Computed values

* trigonal ordered Ga0.5Al0.5N (space group P3m1): PET-MAD-S 1.6 (machine-learned potential) lowest zone-center optical phonon frequency (negative if imaginary) 190.9 cm⁻¹